1. zinc-blende SiGe, O interstitial adjacent to the Ge vacancy, an ordered alloy, charge 0: r2SCAN meta-GGA (remark: such values missed their lab check; one k-point can split like atoms by about 0.3 eV) initial-state Ge 2p core-level binding-energy shift relative to the perfect crystal, averaged over 4 atoms 3.6 Å from the defect center -0.15 eV, Ge 2p BE(defective) − BE(pristine), initial state only, 2-atom mean for the lower-valued of 2 kinds of site at 3.7 Å from the defect centre 0.21 eV, initial-state Ge 2p core-level binding energy shift relative to the pristine crystal, averaged over 2 atoms at 3.7 Å from the defect center (higher value of 2 inequivalent site types at that distance) 0.28 eV, initial-state shift in Ge 2p core-electron binding energy (ΔCEBE) from its perfect-crystal value, for a single atom 4.4 Å from the defect center -0.10 eV
2. bare a-InGaZnO$_4$, surface Zn atom (bonded to 3 O, and to O of the adsorbate; 1.8 Å below the adsorbate-free surface's top heavy atom) beside intact adsorbed dicobalt hexacarbonyl tert-butylacetylene, coverage 0.86 per nm²: PBEsol ΔSCF on r2SCAN+rVV10 geometries (remark: its lab check passed, but had no case like this; one small patch, and a learned potential made the glass) Zn 2p3/2 binding energy shift relative to the substrate peak 0.59 eV
3. gaseous AlF(NH2)2, name: diamidofluoroaluminium: r2SCAN-D4//ωB97X-D3(BJ) (remark: not checked against measurements) IE_ad 9.19 eV
4. gas-phase reaction Hf(N(CH3)2)4 + cyclo[NHSiH2NHSiH2] → Hf(cyclo[NSiH2NHSiH2])(N(CH3)2)3 + HN(CH3)2, second reactant: a molecular model of a silazane ring of two Si; surface modeled: silicon nitride: transition-state theory with Eckart tunneling on ωB97M-V//ωB97X-D3(BJ) (remark: not checked against measurements; a structure keeps a stray imaginary mode; overstated, as the saddle lies below the reactants) log10 of the bimolecular rate constant in cm³/(molecule·s) at 100 °C (high-pressure limit) -15.2, log10 of the bimolecular rate constant in cm³/(molecule·s) at 200 °C (high-pressure limit) -15.3, log10 of the bimolecular rate constant in cm³/(molecule·s) at 300 °C (high-pressure limit) -15.3, log10 of the bimolecular rate constant in cm³/(molecule·s) at 400 °C (high-pressure limit) -15.2
5. hexagonal vanadium aluminum carbide (V$_2$AlC) [P6$_3$/mmc, no. 194], Co diffusing by the vacancy mechanism, on Al's site, paired with a vacancy of Al: r2SCAN meta-GGA (remark: this method missed its lab check; diffusion in real samples may be far faster) diffusion activation energy at the equilibrium vacancy concentration, bulk Al reference 4.07 eV
6. oxidation of GeH(SiH$_3$)$_2$–SiH$_3$ (SiGe model cluster) at the Ge–Si bond by CH3COOOH(aq), 3 further explicit waters, etchant at 1 mol/L, one-step oxidation: PBE0-D3(BJ)/SMD//B3LYP-D4 (remark: this method missed its lab check; the change with temperature is unreliable; ωB97M-V's barriers for Ge and SiGe are far above those from measured etch rates) log10 of the reaction rate per bond in 1/s from the Eyring equation at 80 °C with 1 M etchant -3.4
7. 4H-silicon carbide, O dopant on a C site, on the hexagonal site of C, net spin 0 μB at charge +2 and 1 μB at charge +1: HISS (remark: such values missed their lab check) structural relaxation energy of the q = +2 state from the atomic positions of the q = +1 state 0.85 eV, Huang–Rhys factor S for relaxation in charge state +2 from the geometry of charge state +1 20, ħΩ (charge +2, +2/+1 configuration coordinate) 39 meV, structural relaxation energy of the q = +1 state from the atomic positions of the q = +2 state 0.61 eV, Huang–Rhys factor S for relaxation in charge state +1 from the geometry of charge state +2 12, ħΩ (charge +1, +2/+1 configuration coordinate) 44 meV
8. amorphous gallium zinc oxide with an atomic Ga:Zn ratio of 1:2, Ga atom (bonded to 4 O at 1.82 to 1.91 Å), defect-free, quenched sample 2: r2SCAN with semicore states (remark: such values missed their lab check; a learned potential made the glass) ⁷¹Ga quadrupole coupling constant (C_Q) 25.2 MHz